Computed values

Within HISS, an O vacancy with added H and F near the interface of nitrided SiO2 on the polar faces of 4H-SiC (interface 1, 4H-SiC(0001) (Si face) against nitrided a-SiO2, site 0.9 Å into the SiO2) (remark: one site in one model; shallow levels aren't counted) is found to have a trap charge state in equilibrium with E_F at E_v of 4H-SiC of 2 e and a stable defect charge in the n-type limit (E_F = E_CBM) of 4H-SiC of 0.00 e.